Within HSE06+BSE, AlInScN3 [P3m1] (-2.25% uniaxial strain along [1-100], other dimensions held) is found to have a refractive index at 589 nm with excitons of 2.817.

Within G0W0+BSE, ordered CsCaBr2.5Cl0.5 [Amm2] is found to have a refractive index at 589 nm with excitons of 1.740.

Ca2BiTaO6 [R-3] was studied in HSE06+BSE, where its refractive index at 589 nm with excitons equals 2.463.

zinc blende boron monophosphide (+1% uniaxial strain along [110]) was studied in HSE06+BSE, where its refractive index at 589 nm with excitons equals 3.224. When unstrained BP (F-43m) is measured, the refractive index is 3.1 (at 589 nm).

MgGaAlO4 [R3m] was studied in G0W0+BSE, where its refractive index at 589 nm with excitons equals 1.817.

ZrLiNO [Pmmn] was studied in HSE06+BSE, where its refractive index at 589 nm with excitons equals 2.609.

ordered Mg0.5Zn0.5S [I-42d] was studied in HSE06+BSE, where its refractive index at 589 nm with excitons equals 2.386.

Within HSE06+BSE, ordered Mg0.5Zn0.25Cd0.25O [I-4] is found to have a refractive index at 589 nm with excitons of 2.085.